Calculated properties

We ran r2SCAN+rVV10 on indium substituting for lead in lead titanium oxide (PbTi3O7) (space group P2_1/m) (1 in 4) and found that its energy of substitution is 0.69 eV.
We ran PET-OMat-S (machine-learned potential) on Li substituting for Mg in Sr4Mg3 (space group Cmmm) (1 in 12) and found that its energy of substitution is 0.18 eV.